Computed values

Within hybrid DFT (HSE06), ScTa3 in Fm-3m, No. 225 is found to have a heat of formation of 0.24 eV per atom.
Ru6In5P in Immm, No. 71 was studied in hybrid DFT (HSE06), where its heat of formation equals -0.14 eV per atom.